First-principles data

- VNbTiB6 in #187, spin-orbit: if heavy: DFT-r2SCAN electrical resistivity of a square nanowire 8 nm wide at 300 K (r2SCAN, with any SOC correction) 19.3 micro-ohm cm
- K2N4O3 in #31: r²SCAN+rVV10 rigidity modulus 17 GPa, Young's modulus of elasticity 42 GPa
- GaZnLaAs2O in #164, temperature: 300: Boltzmann equation in PET-MAD, on a structure that the potential relaxed and DFT didn't relative coherence contribution to the lattice thermal conductivity at 300 K (BTE, machine-learned potential) 2.70 %, 4ph share of the total scattering rate of heat-carrying phonons at 300 K (phonon BTE with an ML potential) 12.4 %, phonon MFP at 50% of cumulative κL at 300 K from the Boltzmann transport equation with an MLIP 22.5 nm, lattice contribution to the a-axis thermal conductivity at 300 K (MLFF + BTE) 7.03 W/(m K), κ_lat along the b axis at 300 K from the phonon Boltzmann equation with a machine-learned potential 7.03 W/(m K), lattice thermal conductivity κL in the c direction at 300 K from the phonon BTE with a machine learning interatomic potential 0.83 W/(m K)
- AlBe4Cu in #216: DFT-r2SCAN volume per atom 9.5 Å3/atom
- SbOF2 in #2: HSE06+D3 formation enthalpy -1.81 eV/atom
- Mg6YKSe4S4 in #164, temperature: 300: Boltzmann equation in PET-MAD, on a structure that the potential relaxed and DFT didn't relative coherence contribution to the lattice thermal conductivity at 300 K (BTE, machine-learned potential) 2.00 %, 4ph share of the total scattering rate of heat-carrying phonons at 300 K (phonon BTE with an ML potential) 11.0 %, phonon MFP at 50% of cumulative κL at 300 K from the Boltzmann transport equation with an MLIP 29.9 nm, lattice contribution to the a-axis thermal conductivity at 300 K (MLFF + BTE) 10.87 W/(m K), κ_lat along the b axis at 300 K from the phonon Boltzmann equation with a machine-learned potential 10.87 W/(m K), lattice thermal conductivity κL in the c direction at 300 K from the phonon BTE with a machine learning interatomic potential 2.26 W/(m K)
- Mg3K6As4S12 in #220: r²SCAN, at 300 K with vibrations vibrationally corrected r²SCAN volume at 300 K 28.76 Å3/atom
- Al5GaY2 in #123: DFT-PBEsol theoretical density 4.24 g/cm^3, decomposition energy (negative if stable) 12 meV per atom, D(EF) 0.33 per eV per atom
- LiZrSe2 in I41/amd, (001) surface: DFT-PBEsol surface energy 0.40 J m⁻²
- InV7O18 in C2: r²SCAN+U (remark: the magnetic order is undecided) magnetic moment 0.08 μB/atom
- GaLi2GeO3N in #31: DFT-HSE06 calculated Eg^dir 3.41 eV, theoretical density 4.21 g/cm^3
- Pb3TlCa4 in #123: r²SCAN, for the best-conducting or the mean polarisation (remark: above a zero of ε1 at 2.89 eV that is too damped to count) ħω_p of the lowest plasmon (most conductive polarisation or polarisation average) 11.52 eV
- FeSeS in #14: DFT-HSE06 calculated band-gap energy 1.86 eV
- Pb2Se11(001) slab in #4: r²SCAN+rVV10 ionization energy 5.17 eV
- CoScB4 in #55: DFT-PBEsol electrical resistivity at 300 K 34.3 micro-ohm cm
- ZnCdBaSb2 in #62: HSE06+D3 calculated band-gap energy 0.43 eV